Simulation summary

Sc8C3ON3 (R-3m) by r2SCAN => interband ε2 (3 eV) 6.3, interband ε2 (5 eV) 6.0